Calculated properties

We ran Boltzmann equation in PET-OMat, on a structure that the potential relaxed and DFT didn't on magnesium manganese tin oxide (MgMnSnO4) (space group P4_122) (temperature: 300, grain: 50) and found that its mean lattice thermal conductivity at 300 K by the Boltzmann equation in a learned potential is 9.55 W/(m K), its lattice thermal conductivity in its best direction at 300 K by the Boltzmann equation in a learned potential is 10.28 W/(m K), its lattice thermal conductivity in its worst direction at 300 K by the Boltzmann equation in a learned potential is 9.19 W/(m K), its ratio of the best direction's lattice thermal conductivity to the worst's at 300 K by the Boltzmann equation in a learned potential is 1.12, its mean lattice thermal conductivity with one isotope of each element at 300 K by the Boltzmann equation in a learned potential is 9.67 W/(m K) and its mean width of the phonons, as a share of their frequency, at 300 K by the Boltzmann equation in a learned potential is 1.39 %.
When zinc germanium nitride (space group Pmc2_1) (temperature: 300) is calculated with Boltzmann equation in PET-MAD, on a structure that the potential relaxed and DFT didn't, the mean lattice thermal conductivity at 300 K by the Boltzmann equation in a learned potential is 75.69 W/(m K), the lattice thermal conductivity in its best direction at 300 K by the Boltzmann equation in a learned potential is 83.15 W/(m K), the lattice thermal conductivity in its worst direction at 300 K by the Boltzmann equation in a learned potential is 67.31 W/(m K), the ratio of the best direction's lattice thermal conductivity to the worst's at 300 K by the Boltzmann equation in a learned potential is 1.24, the mean lattice thermal conductivity with one isotope of each element at 300 K by the Boltzmann equation in a learned potential is 84.85 W/(m K) and the mean width of the phonons, as a share of their frequency, at 300 K by the Boltzmann equation in a learned potential is 0.58 %.
We ran Boltzmann equation in PET-MAD, on a structure that the potential relaxed and DFT didn't on copper indium oxide (space group R-3m) (temperature: 300) and found that its mean lattice thermal conductivity at 300 K by the Boltzmann equation in a learned potential is 17.93 W/(m K), its lattice thermal conductivity in its best direction at 300 K by the Boltzmann equation in a learned potential is 24.61 W/(m K), its lattice thermal conductivity in its worst direction at 300 K by the Boltzmann equation in a learned potential is 14.60 W/(m K), its ratio of the best direction's lattice thermal conductivity to the worst's at 300 K by the Boltzmann equation in a learned potential is 1.69, its mean lattice thermal conductivity with one isotope of each element at 300 K by the Boltzmann equation in a learned potential is 18.30 W/(m K) and its mean width of the phonons, as a share of their frequency, at 300 K by the Boltzmann equation in a learned potential is 1.37 %.
When Gd2O2Te (space group I4/mmm) (temperature: 300) is calculated with Boltzmann equation in PET-OMat, on a structure that the potential relaxed and DFT didn't, the mean lattice thermal conductivity at 300 K by the Boltzmann equation in a learned potential is 9.01 W/(m K), the lattice thermal conductivity in its best direction at 300 K by the Boltzmann equation in a learned potential is 11.62 W/(m K), the lattice thermal conductivity in its worst direction at 300 K by the Boltzmann equation in a learned potential is 3.80 W/(m K), the ratio of the best direction's lattice thermal conductivity to the worst's at 300 K by the Boltzmann equation in a learned potential is 3.06, the mean lattice thermal conductivity with one isotope of each element at 300 K by the Boltzmann equation in a learned potential is 9.22 W/(m K) and the mean width of the phonons, as a share of their frequency, at 300 K by the Boltzmann equation in a learned potential is 1.26 %.
When strontium vanadium oxide (SrV2O3) (space group P-3m1) (temperature: 300) is calculated with Boltzmann equation in PET-OMat, on a structure that the potential relaxed and DFT didn't, the mean lattice thermal conductivity at 300 K by the Boltzmann equation in a learned potential is 10.18 W/(m K), the lattice thermal conductivity in its best direction at 300 K by the Boltzmann equation in a learned potential is 11.02 W/(m K), the lattice thermal conductivity in its worst direction at 300 K by the Boltzmann equation in a learned potential is 8.49 W/(m K), the ratio of the best direction's lattice thermal conductivity to the worst's at 300 K by the Boltzmann equation in a learned potential is 1.30, the mean lattice thermal conductivity with one isotope of each element at 300 K by the Boltzmann equation in a learned potential is 10.21 W/(m K) and the mean width of the phonons, as a share of their frequency, at 300 K by the Boltzmann equation in a learned potential is 1.72 %.
We ran Boltzmann equation in PET-MAD, on a structure that the potential relaxed and DFT didn't on lanthanum cobaltite (space group R-3c) (temperature: 300, grain: 20) and found that its mean lattice thermal conductivity at 300 K by the Boltzmann equation in a learned potential is 1.99 W/(m K), its lattice thermal conductivity in its best direction at 300 K by the Boltzmann equation in a learned potential is 2.37 W/(m K), its lattice thermal conductivity in its worst direction at 300 K by the Boltzmann equation in a learned potential is 1.79 W/(m K), its ratio of the best direction's lattice thermal conductivity to the worst's at 300 K by the Boltzmann equation in a learned potential is 1.32, its mean lattice thermal conductivity with one isotope of each element at 300 K by the Boltzmann equation in a learned potential is 1.99 W/(m K) and its mean width of the phonons, as a share of their frequency, at 300 K by the Boltzmann equation in a learned potential is 5.70 %. In experiments on it, the thermal conductivity is 1 W/(m K) (300 K).
When lutetium borate (space group C2/c) (temperature: 300) is calculated with Boltzmann equation in PET-MAD, on a structure that the potential relaxed and DFT didn't, the mean lattice thermal conductivity at 300 K by the Boltzmann equation in a learned potential is 4.19 W/(m K), the lattice thermal conductivity in its best direction at 300 K by the Boltzmann equation in a learned potential is 4.90 W/(m K), the lattice thermal conductivity in its worst direction at 300 K by the Boltzmann equation in a learned potential is 3.53 W/(m K), the ratio of the best direction's lattice thermal conductivity to the worst's at 300 K by the Boltzmann equation in a learned potential is 1.39, the mean lattice thermal conductivity with one isotope of each element at 300 K by the Boltzmann equation in a learned potential is 4.20 W/(m K) and the mean width of the phonons, as a share of their frequency, at 300 K by the Boltzmann equation in a learned potential is 2.46 %.
We ran Boltzmann equation in PET-OMat, on a structure that the potential relaxed and DFT didn't on CuZnO2 (space group I4/mcm) (temperature: 300) and found that its mean lattice thermal conductivity at 300 K by the Boltzmann equation in a learned potential is 11.65 W/(m K), its lattice thermal conductivity in its best direction at 300 K by the Boltzmann equation in a learned potential is 12.07 W/(m K), its lattice thermal conductivity in its worst direction at 300 K by the Boltzmann equation in a learned potential is 11.44 W/(m K), its ratio of the best direction's lattice thermal conductivity to the worst's at 300 K by the Boltzmann equation in a learned potential is 1.06, its mean lattice thermal conductivity with one isotope of each element at 300 K by the Boltzmann equation in a learned potential is 11.97 W/(m K) and its mean width of the phonons, as a share of their frequency, at 300 K by the Boltzmann equation in a learned potential is 2.24 %.
We ran Boltzmann equation in PET-MAD, on a structure that the potential relaxed and DFT didn't on Rb4Zn6Ga4SnSb12 (space group I-43m) (temperature: 300) and found that its mean lattice thermal conductivity at 300 K by the Boltzmann equation in a learned potential is 1.77 W/(m K), its lattice thermal conductivity in its best direction at 300 K by the Boltzmann equation in a learned potential is 1.77 W/(m K), its lattice thermal conductivity in its worst direction at 300 K by the Boltzmann equation in a learned potential is 1.77 W/(m K), its ratio of the best direction's lattice thermal conductivity to the worst's at 300 K by the Boltzmann equation in a learned potential is 1.00, its mean lattice thermal conductivity with one isotope of each element at 300 K by the Boltzmann equation in a learned potential is 1.78 W/(m K) and its mean width of the phonons, as a share of their frequency, at 300 K by the Boltzmann equation in a learned potential is 1.42 %.
When nickel germanate (space group Fd-3m) (temperature: 300) is calculated with Boltzmann equation in PET-OMat, on a structure that the potential relaxed and DFT didn't, the mean lattice thermal conductivity at 300 K by the Boltzmann equation in a learned potential is 29.67 W/(m K), the lattice thermal conductivity in its best direction at 300 K by the Boltzmann equation in a learned potential is 29.67 W/(m K), the lattice thermal conductivity in its worst direction at 300 K by the Boltzmann equation in a learned potential is 29.67 W/(m K), the ratio of the best direction's lattice thermal conductivity to the worst's at 300 K by the Boltzmann equation in a learned potential is 1.00, the mean lattice thermal conductivity with one isotope of each element at 300 K by the Boltzmann equation in a learned potential is 30.58 W/(m K) and the mean width of the phonons, as a share of their frequency, at 300 K by the Boltzmann equation in a learned potential is 1.03 %.
When LiGaTe2 (space group I-42d) (temperature: 300) is calculated with Boltzmann equation in PET-MAD, on a structure that the potential relaxed and DFT didn't, the mean lattice thermal conductivity at 300 K by the Boltzmann equation in a learned potential is 6.16 W/(m K), the lattice thermal conductivity in its best direction at 300 K by the Boltzmann equation in a learned potential is 7.52 W/(m K), the lattice thermal conductivity in its worst direction at 300 K by the Boltzmann equation in a learned potential is 5.48 W/(m K), the ratio of the best direction's lattice thermal conductivity to the worst's at 300 K by the Boltzmann equation in a learned potential is 1.37, the mean lattice thermal conductivity with one isotope of each element at 300 K by the Boltzmann equation in a learned potential is 6.35 W/(m K) and the mean width of the phonons, as a share of their frequency, at 300 K by the Boltzmann equation in a learned potential is 1.03 %.
When CdAl4Sb4Te (space group Imm2) (temperature: 300) is calculated with Boltzmann equation in PET-MAD, on a structure that the potential relaxed and DFT didn't, the mean lattice thermal conductivity at 300 K by the Boltzmann equation in a learned potential is 6.53 W/(m K), the lattice thermal conductivity in its best direction at 300 K by the Boltzmann equation in a learned potential is 7.98 W/(m K), the lattice thermal conductivity in its worst direction at 300 K by the Boltzmann equation in a learned potential is 3.79 W/(m K), the ratio of the best direction's lattice thermal conductivity to the worst's at 300 K by the Boltzmann equation in a learned potential is 2.11, the mean lattice thermal conductivity with one isotope of each element at 300 K by the Boltzmann equation in a learned potential is 6.62 W/(m K) and the mean width of the phonons, as a share of their frequency, at 300 K by the Boltzmann equation in a learned potential is 0.98 %.